Calculated properties

formula	symmetry	method	result	measured
yttrium nickel iodide Y6NiI10	P-1	DFT (PBEsol)	mean linear thermal expansion coefficient at room temperature (full QHA, PBEsol) 28.9 ppm/°C; PBEsol thermal expansion mode cancellation ratio −α_neg/α_pos at room temperature 0.0 %	-
protactinium osmium arsenide Pa2OsAs	R-3m	PBEsol, fully quasi-harmonic	mean linear thermal expansion coefficient at room temperature (full QHA, PBEsol) 6.8 ppm/°C	-
CuBS2	I-42d	DFT (PBEsol)	mean linear thermal expansion coefficient at room temperature (full QHA, PBEsol) 7.6 ppm/°C; PBEsol thermal expansion mode cancellation ratio −α_neg/α_pos at room temperature 0.0 %	-
barium indium oxide BaIn2O4	P21/m	PBEsol, fully quasi-harmonic	mean linear thermal expansion coefficient at room temperature (full QHA, PBEsol) 9.7 ppm/°C	-
rubidium nickel bromide Rb2NiBr6	Fm-3m	DFT (PBEsol)	mean linear thermal expansion coefficient at room temperature (full QHA, PBEsol) 109.9 ppm/°C; fraction of the positive expansion contribution compensated by NTE modes (mode Grüneisen parameter γ_i < 0) at room temperature, calculated with PBEsol 0.0 %	-
lithium lutetium sulfide LiLuS2	R-3m	PBEsol, fully quasi-harmonic	mean linear thermal expansion coefficient at room temperature (full QHA, PBEsol) 24.1 ppm/°C	-
scandium platinum beryllium silicide Sc3Pt3BeSi2	P-62m	PBEsol, fully quasi-harmonic	mean linear thermal expansion coefficient at room temperature (full QHA, PBEsol) 9.2 ppm/°C	-
barium strontium oxide BaSr4O5	I4/m	DFT (PBEsol)	mean linear thermal expansion coefficient at room temperature (full QHA, PBEsol) 14.8 ppm/°C; PBEsol thermal expansion mode cancellation ratio −α_neg/α_pos at room temperature 0.0 %	-
vanadium rhenium technetium phosphide VReTcP	I-4	DFT (PBEsol)	mean linear thermal expansion coefficient at room temperature (full QHA, PBEsol) 6.7 ppm/°C; PBEsol thermal expansion mode cancellation ratio −α_neg/α_pos at room temperature 0.0 %	-
Th2Au2InAl intermetallic	P-4m2	PBEsol, fully quasi-harmonic	mean linear thermal expansion coefficient at room temperature (full QHA, PBEsol) 8.8 ppm/°C	-
perovskite CaHfO3	-	PBEsol, fully quasi-harmonic	mean linear thermal expansion coefficient at room temperature (full QHA, PBEsol) 8.6 ppm/°C	linear thermal expansion coefficient 7.28 10⁻⁶/K (298 to 1273 K)
KBe2(BO3)F2	R32	PBEsol, fully quasi-harmonic	mean linear thermal expansion coefficient at room temperature (full QHA, PBEsol) 24.5 ppm/°C	-
RuPdPt7Pb intermetallic	I4/mmm	DFT (PBEsol)	mean linear thermal expansion coefficient at room temperature (full QHA, PBEsol) 11.1 ppm/°C; PBEsol thermal expansion mode cancellation ratio −α_neg/α_pos at room temperature 0.0 %	-
Cs2Ba3GeCl4	Immm	DFT (PBEsol)	mean linear thermal expansion coefficient at room temperature (full QHA, PBEsol) 48.4 ppm/°C; PBEsol thermal expansion mode cancellation ratio −α_neg/α_pos at room temperature 5 %	-
thorium platinum germanide ThPtGe	P63mc	DFT (PBEsol)	mean linear thermal expansion coefficient at room temperature (full QHA, PBEsol) 9.5 ppm/°C; fraction of the positive expansion contribution compensated by NTE modes (mode Grüneisen parameter γ_i < 0) at room temperature, calculated with PBEsol 1 %	-
Sc2NiPt	Fm-3m	PBEsol, fully quasi-harmonic	mean linear thermal expansion coefficient at room temperature (full QHA, PBEsol) 14.0 ppm/°C	-